CoSi (space group Pnma) was studied in PBEsol+SOC, where its density of states within about 0.2 eV of the Fermi level equals 0.570 states/eV per atom, its largest spin moment on one atom equals 0.196 μB and its largest orbital moment on one atom, in size equals 0.006 μB.
The neutral Si vacancy (site 4 of 6) in ordered Ge0.5Si3Sn0.5C3 (space group Cm) (42 atoms/cell) was studied in PBEsol, where its density of states within about 0.4 eV of the Fermi level equals 0.187 states/eV per atom.
Within LDA, the neutral Se vacancy (site 6 of 6) in a sheet of ordered Hf0.75Zr0.25S0.5Se1.5 (36-atom supercell, elemental reference states) (remark: doubtful: it includes the strain energy of another functional's geometry) is found to have a formation energy of 2.84 eV.
Sr4In3AuN4 (strontium indium gold nitride) (space group I4mm) was studied in r2SCAN, where its density of states within about 0.4 eV of the Fermi level equals 0.336 states/eV per atom and its energy of mixing from SrInN and SrAuN in the P4/nmm structure equals -23.32 meV/atom.
Within LDA+U, MgCrO4 (magnesium chromium oxide) (space group C2/m) is found to have a calculated widest gap near the Fermi level of 2.587 eV and a calculated gap between filled and empty levels of 2.587 eV.
Within mTASK, KNaPdSe2 (space group Cmc21) is found to have a calculated widest gap near the Fermi level of 1.651 eV and a calculated gap between filled and empty levels of 1.651 eV.
The (010) surface of Rb2AgNbS4 (space group Fddd) (16.9 Å film) was studied in HSE06, where its surface energy equals 0.20 J/m².
Within PBEsol, S on the O site (3-fold site) in a sheet of MnMoO6Te (on 1 of 24 sublattice sites) (remark: not the ground state) is found to have a lattice constant a of 5.079 Å, a lattice constant b of 5.364 Å, a height between the outermost atoms of 7.795 Å, a mean distance from the doped site to its 3 nearest neighbours of 2.370 Å and a change in area per atom of 1.988 %.
Within HSE12+SOC, the (110) surface plane of TiNi2Ga intermetallic (space group P4/mmm) (thickness t = 8.5 Å) is found to have a calculated band gap of 0.00 eV.
The (110) surface plane of IrNi4Zn5 intermetallic (space group P4/mmm) (thickness t = 8.3 Å) was studied in PBEsol (remark: doubtful), where its density of states within about 0.2 eV of the Fermi level equals 0.563 states/eV per atom.
Within HSE06, the neutral Te vacancy in Au2AgAlTe4 (gold silver aluminum telluride) (space group I-42m) (32 atoms/cell) is found to have a density of states within about 0.4 eV of the Fermi level of 0.390 states/eV per atom.
Within SG4, Ge2Li4OS5 (space group Cm) (remark: doubtful: it includes the strain energy of another functional's geometry) is found to have an energy of mixing from Li2GeO3 and Li2GeS3 in the Imm2 structure of 76.23 meV/atom.
Te on the I site (next to 1 Bi, 4 I, 4 O and 4 Y) in a sheet of BiI2O2Y (on 1 of 8 sublattice sites) was studied in rMS-RPBEl (remark: doubtful), where its work function equals 6.06 eV.
Within PBEsol+SOC, ErCu2Si2 (erbium copper silicide) (space group I4/mmm) is found to have a net magnetic moment of 0.48 μB per atom.
The (100) surface plane of ordered Mg0.4Cd0.6S0.6Se0.4 (space group Imm2) (thickness t = 6.2 Å) was studied in HSE06, where its surface energy equals 0.47 J/m².
Within PBEsol, a thin (11-20)-oriented layer of ScAuIn intermetallic (roughly 9 Å in thickness, outermost In sites occupied by Mg) (remark: doubtful) is found to have a density of states within about 0.2 eV of the Fermi level of 0.927 states/eV per atom.